DFT results

| crystal | system | theory | remark | ΔE_f w.r.t. 0.125 SrTiO3 + 0.875 SrZrO3 (both perovskite) [meV per formula unit] |
|---|---|---|---|---|
| Ti-site-substituted SrTiO3 in the perovskite structure (7 Zr per 8 f.u.) | one quasi-random cell, stress-free | PBEsol | not checked against measurements | 41.5 |